Computed values

low-density a-InGaZnO$_4$ (ρ = 5.53 g/cm³), O atom (bonded to 2 In and 2 Ga; 3.66 Å from the defect) at interstitial H (charge +1; as a hydroxyl; nearest metals In at 2.6 Å, In at 2.6 Å, Zn at 2.8 Å, Ga at 3.0 Å and Ga at 3.0 Å) / DFT-r2SCAN (remark: not checked against measurements; a learned potential made the glass; without the cell's charged background, about 0.2 eV higher per unit of positive charge; with the core hole its sign may differ) / initial-state ΔBE(O 1s) vs. the O mean in the defect-free film: 0.71 eV / defect-induced initial-state shift in the O 1s binding energy of the same atom: 0.11 eV
a-Ga-Zn-O (cation ratio Ga:Zn = 5:1), O atom (bonded to 3 Ga; 2.78 Å from the defect) at an O vacancy holding one H (charge -1; as H on metal; the missing O was bonded to 3 Ga; nearest metals Ga at 1.5 Å, Ga at 1.7 Å, Ga at 1.9 Å, Ga at 3.3 Å and Ga at 3.5 Å) / DFT-r2SCAN (remark: not checked against measurements; a learned potential made the glass; metals trap two of the electrons, and in HSE06 such forms are almost never as stable as charge +1; without the cell's charged background, about 0.2 eV higher per unit of positive charge; with the core hole its sign may differ) / initial-state ΔBE(O 1s) vs. the O mean in the defect-free film: -0.11 eV / defect-induced initial-state shift in the O 1s binding energy of the same atom: -0.13 eV
amorphous phase of In-Ga-Zn-O with 2:1:1 cation stoichiometry, O atom (bonded to 1 In and 2 Ga; 2.87 Å from the defect) at interstitial H (charge +1; as a hydroxyl; nearest metals In at 2.6 Å, In at 2.8 Å, In at 2.8 Å, In at 3.0 Å and Ga at 3.1 Å) / DFT-r2SCAN (remark: not checked against measurements; a learned potential made the glass; without the cell's charged background, about 0.2 eV higher per unit of positive charge; with the core hole its sign may differ) / initial-state ΔBE(O 1s) vs. the O mean in the defect-free film: 0.19 eV / defect-induced initial-state shift in the O 1s binding energy of the same atom: 0.00 eV
a-In-Ga-O (cation ratio In:Ga = 1:1), O atom (bonded to 3 Ga; 3.09 Å from the defect) at an O vacancy (charge 0; the missing O was bonded to 2 In and 1 Ga; nearest metals Ga at 1.7 Å, In at 1.9 Å, In at 2.0 Å, Ga at 3.7 Å and In at 3.7 Å) / DFT-r2SCAN (remark: not checked against measurements; a learned potential made the glass; the structure isn't a minimum in HSE06; with the core hole its sign may differ) / initial-state ΔBE(O 1s) vs. the O mean in the defect-free film: 0.12 eV / defect-induced initial-state shift in the O 1s binding energy of the same atom: -0.04 eV
amorphous phase of In-Ga-Zn-O with 4:2:3 cation stoichiometry, O atom (of a hydroxyl; neighbours In at 2.20 Å (which has 5 O), In at 2.23 Å (6 O), Zn at 2.31 Å (3 O); H at 0.981 Å; 0.98 Å from the defect) at interstitial H (charge -1; as a hydroxyl; nearest metals Zn at 2.6 Å, In at 2.6 Å, In at 2.7 Å, Ga at 2.8 Å and Ga at 3.1 Å) / DFT-r2SCAN (remark: not checked against measurements; a learned potential made the glass; it may ionize in a larger cell; metals trap two of the electrons, and in HSE06 such forms are almost never as stable as charge +1; without the cell's charged background, about 0.2 eV higher per unit of positive charge; with the core hole its sign may differ) / initial-state ΔBE(O 1s) vs. the O mean in the defect-free film: 1.05 eV / defect-induced initial-state shift in the O 1s binding energy of the same atom: 1.14 eV